Q: What does r2SCAN meta-GGA give for V(N)^{×} in YbSiN2 in I-42d?
A: The net magnetic moment of the vacancy supercell relative to the pristine supercell is 1 Bohr magnetons.